Simulation summary

Q: What does PBEsol give for Cl6 In2 Pb1 Zn1 [#146]?
A: The reciprocal of the direction-averaged inverse hole effective mass is 2.044 m_0, the G_VRH is 4.51 GPa, the Hill-averaged Young's modulus is 12.75 GPa, the C11 is 42.21 GPa and the C12 is 35.12 GPa.

Q: What does PBEsol give for RbCdSbBr2Cl4 [C2] (remark: doubtful)?
A: The reciprocal of the direction-averaged inverse hole effective mass is 4.325 m_0.

Task: estimate the LDA result for AgAlSnS4 [I-4].
Answer: reciprocal of the direction-averaged inverse hole effective mass 1.645 m_0

Q: What does LDA give for ScInN2 [P2/m]?
A: The reciprocal of the direction-averaged inverse hole effective mass is 0.573 m_0, the G_VRH is 120.7 GPa, the Hill-averaged Young's modulus is 304.2 GPa, the ν (Hill average) is 0.260 and the isotropic aggregate VP is 7.411 km s⁻¹.

Task: estimate the r2SCAN result for Cs3CuF6 [P-1] (remark: doubtful).
Answer: reciprocal of the direction-averaged inverse hole effective mass 1.866 m_0

Q: What does PBEsol give for O7 Sb4 [#2]?
A: The reciprocal of the direction-averaged inverse hole effective mass is 1.624 m_0, the G_VRH is 38.35 GPa, the Hill-averaged Young's modulus is 92.26 GPa, the ν (Hill average) is 0.203 and the isotropic aggregate VP is 4.072 km s⁻¹.

Q: What does MS2 give for As1 H1 Na2 [#107]?
A: The reciprocal of the direction-averaged inverse hole effective mass is 0.475 m_0.

Task: estimate the r²SCAN+D3(BJ)-ATM result for Ag1 Cs4 Cu3 Po4 [#121] (remark: doubtful).
Answer: reciprocal of the direction-averaged inverse hole effective mass 0.472 m_0

Q: What does LDA give for ordered Cs0.5Rb0.5CaBi [#99] (remark: doubtful)?
A: The reciprocal of the direction-averaged inverse hole effective mass is 0.827 m_0.

Task: estimate the PBEsol result for Ca1 Se4 Si1 Tl2 [#121].
Answer: reciprocal of the direction-averaged inverse hole effective mass 0.464 m_0, C11 45.34 GPa, C12 14.00 GPa, C13 20.44 GPa and C33 69.00 GPa

Q: What does r2SCAN give for Hg1 Mg1 O6 Zn4 [#5]?
A: The reciprocal of the direction-averaged inverse hole effective mass is 1.035 m_0.

Task: estimate the BLYP result for Ba1 Mg1 O8 Si2 Zn2 [#147] (remark: doubtful).
Answer: reciprocal of the direction-averaged inverse hole effective mass 4.068 m_0